Calculated properties

When Hf5C2N3 [No. 12] is calculated with PBEsol, the near-Fermi-level density of states (DOS, window half-width ≈ 0.4 eV) is 0.234 states/eV per atom.
When a N-on-C substitution in rock-salt titanium monocarbide (on 1 of 27 sublattice sites) is calculated with PBEsol, the near-Fermi-level density of states (DOS, window half-width ≈ 0.4 eV) is 0.159 states/eV per atom.
We ran PBE on PdCo3 [No. 187] and found that its near-Fermi-level density of states (DOS, window half-width ≈ 0.4 eV) is 0.976 states/eV per atom, its spin polarization P close to the Fermi level is -62.23 % and its largest local magnetic moment (spin contribution) is 1.740 μ_B.
We ran PBEsol on Cu5Ag3 [No. 139] and found that its near-Fermi-level density of states (DOS, window half-width ≈ 0.4 eV) is 0.308 states/eV per atom, its modulus of rigidity (Hill average) is 47.27 GPa, its isotropic Young's modulus in the Voigt–Reuss–Hill (VRH) scheme is 127.8 GPa, its frequency of the highest optical mode at Γ in the computed cell is 247.1 cm-1, its Poisson's ratio ν_H in the Hill approximation is 0.352 and its polycrystalline longitudinal sound velocity is 4.574 km s⁻¹.
When a neutral O vacancy (next to 2 Ti and 1 V) in TiVO4 [No. 65] (24-site supercell) is calculated with LDA (remark: doubtful: the average over energy may be far from the value at the Fermi level itself, and can even change the other way), the near-Fermi-level density of states (DOS, window half-width ≈ 0.4 eV) is 0.505 states/eV per atom and the spin polarization P close to the Fermi level is 72.36 %.
When a neutral C vacancy in HfZrC2 [No. 166] (28-site supercell) is calculated with PBEsol, the near-Fermi-level density of states (DOS, window half-width ≈ 0.4 eV) is 0.199 states/eV per atom.
We ran LDA on a Se-on-Sb substitution in chromium diantimonide [No. 58] (on 1 of 16 sublattice sites) (remark: not the ground state) and found that its near-Fermi-level density of states (DOS, window half-width ≈ 0.4 eV) is 0.454 states/eV per atom, its spin polarization P close to the Fermi level is -5.12 %, its total spin moment per cell is 22.51 μ_B and its largest local magnetic moment (spin contribution) is 3.338 μ_B.
We ran rev-vdW-DF2 on sodium iron arsenide [No. 129] and found that its near-Fermi-level density of states (DOS, window half-width ≈ 0.4 eV) is 0.594 states/eV per atom.
We ran PBEsol on an In-on-Sn substitution in a sheet of stannous oxide (25% In substitution) (remark: doubtful: the average over energy may be far from the value at the Fermi level itself, and can even change the other way) and found that its near-Fermi-level density of states (DOS, window half-width ≈ 0.4 eV) is 0.354 states/eV per atom.
We ran BLYP on MnNbP2 [No. 164] and found that its near-Fermi-level density of states (DOS, window half-width ≈ 0.4 eV) is 0.644 states/eV per atom, its spin polarization P close to the Fermi level is -17.72 % and its largest local magnetic moment (spin contribution) is 2.003 μ_B.
We ran MS2 on rock-salt tantalum monocarbide and found that its near-Fermi-level density of states (DOS, window half-width ≈ 0.4 eV) is 0.300 states/eV per atom.
When a Mo-on-Re substitution in hexagonal rhenium diboride (25% Mo substitution) is calculated with LAK, the near-Fermi-level density of states (DOS, window half-width ≈ 0.4 eV) is 0.255 states/eV per atom.
When a neutral Li-on-Ag antisite (next to 1 Bi, 3 In and 10 Li) in Li4Ag2InBi [R3m] (32-atom cell) is calculated with PBE, the near-Fermi-level density of states (DOS, window half-width ≈ 0.4 eV) is 0.261 states/eV per atom.
We ran vdW-DF-C09 on L12 Pt3Ga [No. 221] and found that its near-Fermi-level density of states (DOS, window half-width ≈ 0.4 eV) is 0.612 states/eV per atom.
When a Zn-on-Mn substitution in MnFe [No. 221] (25% Zn substitution) is calculated with r²SCAN, the near-Fermi-level density of states (DOS, window half-width ≈ 0.4 eV) is 0.816 states/eV per atom, the spin polarization P close to the Fermi level is 33.81 %, the total spin moment per cell is 13.38 μ_B and the largest local magnetic moment (spin contribution) is 2.112 μ_B.
We ran r²SCAN on WVC2 [No. 25] and found that its near-Fermi-level density of states (DOS, window half-width ≈ 0.4 eV) is 0.651 states/eV per atom.